Calculated properties

formula, system, functional, remark, "calculated ΔEg (undoped host, same electron density, jellium background) [eV]", "electron optical effective mass (undoped host, same electron concentration, jellium background) [m₀]", bare plasma energy of the jellium-doped host at the same electron density [eV]
4H-SiC (P63mc) with Sb on 0.781% of the Si sites (3.8×10²⁰ cm⁻³), "periodic array of neutral dopants, site beside 4 C (hexagonal), at the undoped r2SCAN lattice, site symmetry 3m, no spin-orbit coupling", DFT-r2SCAN, "the same calculation in HSE06 missed its lab check; another form is close in energy, and other methods may prefer it", -0.003, 0.407, 1.13